DFT results

crystal & space group & method & remark & energy per atom referenced to the WC-type structure [meV atom⁻¹] \\
\hline
hexagonal titanium mononitride & P6$_{3}$/mmc, hexagonal & MS2 & doubtful: it includes the strain energy of another functional's geometry & -107.5 \\